First-principles data

1. rhombohedral Au₆CuAgSn₆ in No. 146: HSEsol theoretical band gap 0.00 eV
2. monoclinic SrCuInSe₃ in No. 11: HSE12 theoretical band gap 1.44 eV
3. orthorhombic Hf₃Mo₂Pd in No. 65, (010) surface, thickness t = 6.9 Å: HSE06 hybrid DFT theoretical band gap 0.00 eV
4. orthorhombic ordered In₀.₇₅Al₀.₂₅As in No. 38: DFT (PBEsol) (remark: doubtful: the gap is so narrow that the bands may be crossed or inverted) theoretical band gap 0.07 eV